First-principles data

crystal  symmetry  method  volume [Å³ per atom]
rhombohedral Na₂SrPbI₆  R3  DFT-r2SCAN  42.1